Computed values

compound & system & theory & remark & energy relative to the separated atoms at R = 0.3 Å [eV] & energy relative to the separated atoms at R = 0.35 Å [eV] & energy relative to the separated atoms at R = 0.4 Å [eV] & energy relative to the separated atoms at R = 0.45 Å [eV] & energy relative to the separated atoms at R = 0.5 Å [eV] & energy relative to the separated atoms at R = 0.6 Å [eV] \\
\hline
an isolated pair of neutral Ni and Ru atoms & lowest electronic state found, relative to the separate atoms & scalar-relativistic LDA & not checked against measurements & 7866.7 & 5282.2 & 3657.7 & 2607.8 & 1913.2 & 1015.4 \\